## one Nb atom on a substrate-free 1H-WSe₂ single layer with an isolated Se vacancy in the upper atomic plane of Se
RPBE on r2SCAN+rVV10 geometries results
remark: the same calculation in r2SCAN+rVV10 missed its lab check; the top is a crossing of two electronic states
saddle-point energy for permeation relative to the free atom: -0.89 eV
energy at the top of the pass-through path measured from the adatom state on the pristine monolayer: 0.33 eV

## single-atom Sn on a free-standing graphene monolayer with a C divacancy
HSE06+rVV10 on r2SCAN+rVV10 geometries results
remark: the same calculation in r2SCAN+rVV10 missed its lab check; the highest hop lies on one face, not in the crossing
saddle-point energy for permeation relative to the free atom: -1.86 eV
energy at the top of the pass-through path measured from the adatom state on the pristine monolayer: -1.41 eV

## one In atom on free-standing monolayer 1H-WSe2 with two Se vacancies, one in each face and as close as they can be
r2SCAN+rVV10 results
remark: this method missed its lab check; the saddle is unconfirmed
saddle-point energy for permeation relative to the free atom: 0.97 eV
E_f of the penetration transition state (μ_In = bulk In): 3.61 eV
energy at the top of the pass-through path measured from the adatom state on the pristine monolayer: 1.79 eV

## one niobium atom on an unsupported, defect-free monolayer of 1H-MoSe₂
HSE06+rVV10 on r2SCAN+rVV10 geometries results
remark: the same calculation in r2SCAN+rVV10 missed its lab check
saddle-point energy for permeation relative to the free atom: -1.55 eV

## one P atom on ML h-BN (freestanding, no defects)
r2SCAN+rVV10 results
remark: r2SCAN+rVV10 missed the one such barrier measured; bonds of the sheet break open; the guest pulls one of the sheet's atoms from its place
saddle-point energy for passage through the sheet relative to the isolated atom: 5.76 eV

## one Mo atom on a free-standing 1H-MoS₂ monolayer with an S tetravacancy, two adjacent sites vacant in both the top and bottom faces
r2SCAN+rVV10 results
remark: this method missed its lab check; a lower path may be missing
saddle-point energy for permeation relative to the free atom: -2.74 eV
E_f of the penetration transition state (μ_Mo = bulk Mo): 3.25 eV
energy at the top of the pass-through path measured from the adatom state on the pristine monolayer: -1.56 eV

## Ir single atom on a free-standing 1H-WS₂ monolayer with a single O-for-S substitution in the top S layer
RPBE on r2SCAN+rVV10 geometries results
remark: the same calculation in r2SCAN+rVV10 missed its lab check
saddle-point energy for permeation relative to the free atom: 2.05 eV
energy at the top of the pass-through path measured from the adatom state on the pristine monolayer: 4.11 eV

## one Cu atom on free-standing nanoporous graphene with a F-terminated one-ring pore (6 C atoms removed, 6 rim atoms each bonded to one F)
RPBE on r2SCAN+rVV10 geometries results
remark: the same calculation in r2SCAN+rVV10 missed its lab check
saddle-point energy for permeation relative to the free atom: 1.27 eV
energy at the top of the pass-through path measured from the adatom state on the pristine monolayer: 1.17 eV

## single Hf atom on S-deficient freestanding monolayer 1T-ZrS₂, one S atom removed from the top surface
r2SCAN+rVV10 results
remark: this method missed its lab check; may not be converged
saddle-point energy for permeation relative to the free atom: -3.83 eV
E_f of the penetration transition state (μ_Hf = bulk Hf): 2.86 eV
energy at the top of the pass-through path measured from the adatom state on the pristine monolayer: 1.69 eV

## one Se atom on free-standing monolayer h-BN with a divacancy
rev-vdW-DF2 on r2SCAN+rVV10 geometries results
remark: r2SCAN+rVV10 missed the one such barrier measured; bonds of the sheet break open; partly strain, at r2SCAN+rVV10's lattice constant
saddle-point energy for passage through the sheet relative to the isolated atom: -5.23 eV
energy relative to an adatom on the pristine sheet (at the transition state for passing through): -4.56 eV

## one Fe atom on free-standing graphene with a divacancy
HSE06+rVV10 on r2SCAN+rVV10 geometries results
remark: the same calculation in r2SCAN+rVV10 missed its lab check; may not be converged
saddle-point energy for permeation relative to the free atom: -5.34 eV
energy at the top of the pass-through path measured from the adatom state on the pristine monolayer: -5.20 eV

## single Pb atom on freestanding pristine monolayer GaSe
HSE06+rVV10 on r2SCAN+rVV10 geometries results
remark: the same calculation in r2SCAN+rVV10 missed its lab check; the top is a crossing of two electronic states
saddle-point energy for permeation relative to the free atom: 0.87 eV